Q: What does r²SCAN give for F_N–Mg_Ga in wurtzite GaN (P6_3mc) (charge -1, atom: N with 3 Ga at 1.88 to 1.92 Å and 1 Mg at 2.02 Å, 2.0 Å from the defect)?
A: The ground-state partial charge on nitrogen from Bader analysis is -1.71 e and the shift in the QTAIM atomic charge of N from its value in the defect-free crystal is -0.10 e.